Calculated properties

We ran WC on a neutral Y vacancy (17-fold site) in Y3Zn9Al2 (C2/m) (28-atom cell, from the pure elements) (remark: doubtful: it includes the strain energy of another functional's geometry) and found that its formation enthalpy is 4.1 eV.
We ran HSE on the (110) facet of Au6Ag2Ge (Cmmm) (13.8 Å film) and found that its calculated bandgap is 0.0 eV.
When the (001) surface of CsAuTeSe2 (C2/c) (10.9 Å film) is calculated with PBEsol+D3, the electron affinity χ is 3.3 eV.
We ran PET-OMat-S (machine-learned potential) on Co3Ni (P63/mmc) and found that its average volume per atom is 11 Å³ per atom.
When a sheet of Bi2S2Se (R-3m) (1 layer) is calculated with HSE06+D3, the electron affinity χ is 5.1 eV.
When CsLiMoO4 (P63) is calculated with MACE-MPA-0 (machine-learned potential), the average volume per atom is 20 Å³ per atom.
We ran r²SCAN on a sheet of Sn2NiF6 (P-3) (2 layers) and found that its electron affinity χ is 4.0 eV.
We ran r²SCAN-L on Sc4SnGeSe2 (P2/m) (remark: doubtful: it includes the strain energy of another functional's geometry) and found that its enthalpy of mixing ΔH_mix from the R-3m end members Sc2GeSe and Sc2SnSe is 0.250 meV per atom.
We ran PET-OMat-S (machine-learned potential) on a neutral Si-site vacancy (VSi) (site 2 of 4) in TiNi3Si4 (Pm) (32-atom cell, from the pure elements) and found that its formation enthalpy is 0.6 eV.
We ran AM05 on Mo substituting for Ga in L12 Fe3Ga (Pm-3m) (1 in 8) (remark: doubtful) and found that its density of states within about 0.4 eV of the Fermi energy is 0.766 states/eV per atom, its DOS spin polarization near E_F is -42.15 %, its net μ_spin per cell is 52.74 Bohr magnetons and its maximum site-projected spin moment is 2.317 Bohr magnetons.
When Ge incorporated on the Nb sublattice (GeNb) in KNbO3 (Amm2) (1 in 8) is calculated with LDA (remark: doubtful: the moment doesn't fit the electron count, so bands are partly filled on this k-mesh), the net μ_spin per cell is 0.527 Bohr magnetons and the maximum site-projected spin moment is 0.060 Bohr magnetons.
When a film, in (010) orientation, of Ru2PtGa3 (about 13 Å thick ({110} on the underlying cubic axes), with Cu for the outermost Ru) is calculated with rMS-RPBEl, the work function is 4.7 eV.
We ran r²SCAN on a neutral O interstitial defect (O_{i}) in Mg2YPd3 (P4/mmm) (24-atom cell, from the pure elements) and found that its formation enthalpy is -4.3 eV.
When LiAgSb2O4 (Pm) is calculated with GGA-PBEsol, the ρ_calc is 5.801 g cm⁻³, the mean nearest-neighbor separation is 2.007 Å, the a-axis length is 5.468 Å, the cell parameter along the b axis is 4.151 Å, the cell length c is 5.790 Å and the ∠(a, c) of the conventional cell is 113.1 deg.
We ran r²SCAN on Hf incorporated on the U sublattice (HfU) in rock salt USb (1 in 16) and found that its density of states within about 0.4 eV of the Fermi energy is 1.199 states/eV per atom, its DOS spin polarization near E_F is 82.27 %, its net μ_spin per cell is 43.79 Bohr magnetons and its maximum site-projected spin moment is 2.667 Bohr magnetons.
We ran HSE on SrIn2O4 (P21/m) and found that its ρ_calc is 6.128 g cm⁻³, its mean nearest-neighbor separation is 2.209 Å, its a-axis length is 6.287 Å, its cell parameter along the b axis is 4.288 Å, its cell length c is 7.811 Å and its ∠(a, c) of the conventional cell is 101.1 deg.